1. orthorhombic La2GaN (Cmcm), (001) facet: DFT-r2SCAN work function 2.29 eV
2. orthorhombic SrCaSi3 (Cmcm), (010) facet: DFT-r2SCAN work function 2.01 eV
3. Pd6B (C2/c), (13-3) surface: DFT-PBEsol work function 5.20 eV
4. rhombohedral Zr2NiAl3 (R-3m), (01-15) facet: DFT-r2SCAN work function 3.93 eV